formula	space group	system	theory	remark	result
4H-silicon carbide	P6_3mc, no. 186	chlorine substituting for carbon paired with vanadium substituting for silicon, 4H polytype, charge +3, spin 1/2, on the quasi-cubic site of C and the quasi-cubic site of Si, about Cs symmetry, nucleus: V with 4 C at 1.88 to 2.22 Å, 1 Cl at 2.47 Å and 3 Si at 2.57 to 2.62 Å, part of the defect and with the most spin	DD-PBE0 on HSE06 geometries	not checked against measurements	⁵¹V quadrupolar coupling constant -8.58 MHz
S/Al(100) with 0.8 S atoms nm⁻² adsorbed on the originally clean surface	-	removal of one surface atom as Al(g), 1.27 nm² cell	RPBE//r2SCAN+rVV10	not checked against measurements; an upper bound	lowest-energy removal cost among the sites examined, any ligands taken off the surface 3.15 eV
titanium disilicide (TiSi2)	Cmcm, no. 63	nickel diffusion by exchange with a vacancy, on Ti's site, paired with a vacancy of Ti, axes a < c < b	DFT (r2SCAN)	-	Bader charge on Ni in the most stable configuration -1.81 e; Ni magnetic moment in the lowest-energy configuration 0 Bohr magnetons; relaxation volume in the lowest-energy state 5.8 Å³; shortest Ni-Si distance in the lowest-energy state 2.12 angstrom
clean RuAl(110)	-	ordered monolayer of the thiol C11H25NS (R-SH → RS* + ½ H2, R = 11-aminoundecyl), 5.32 molecules per nm², 2 per cell	r2SCAN+rVV10 on rev-vdW-DF2 geometries	this kind of calculation missed its lab check; r2SCAN+rVV10's magnetism here may be an artefact; such changes were mostly too negative	WF shift vs. uncoated substrate -0.78 eV
SnF4(001)	-	reaction Sn(OCH3)2* + 2 F* → Sn vacancy + SnF2(OCH3)2(g) at a top Sn atom (originally bonded to 6 F), 1.65 nm² cell	ωB97M-V//r2SCAN+rVV10	not checked against measurements	energy cost of releasing the etch product from the surface into the gas phase 4.60 eV
interstitial C near the nitrided SiO2/4H-SiC(11-20) interface	-	7.3 Å into the 4H-SiC from interface 2, bonded to 1 C + 2 Si at charge +2, bonded to 1 C + 3 Si at charge -2	hybrid DFT (HSE06)	one site in one model; this method missed its lab check	Et − Ev (+2/+1), 4H-SiC 0.88 eV; EC − ε(+2/+1) of 4H-SiC 2.26 eV; trap energy ET − EV for the +2/+1 transition, with respect to the a-SiO2 valence band 3.47 eV; separation between the amorphous SiO2 conduction-band edge and the +2/+1 trap level, EC − Et 4.00 eV; Et − Ev (+1/0), 4H-SiC 1.53 eV; EC − ε(+1/0) of 4H-SiC 1.61 eV
bare Ti(0001) substrate	-	ordered monolayer of the carboxylic acid C13H26O2 (R-COOH → RCOO* + ½ H2, R = dodecyl), 5.39 molecules per nm², 2 per cell	rev-vdW-DF2	this kind of calculation missed its lab check; r2SCAN+rVV10's magnetism here may be an artefact; such tilts were far too large; a carboxylate has bent over, and binds through its carbon too; without spin, though the layer may be magnetic	mean polar angle of the tail axes w.r.t. the surface normal 28 deg
chemisorbed atomic H on an Ru(10-15) surface carrying 1.2 × 10¹⁴ cyclohexa-1,3-diene molecules per cm²	-	1.69 nm² cell, chd: 1,3-cyclohexadiene	optB88-vdW//rev-vdW-DF2	the same calculation in rev-vdW-DF2 missed its lab check on clean surfaces; the clean surface's cell may differ in width	adsorption energy penalty vs. the clean surface (positive = weaker binding) 0.04 eV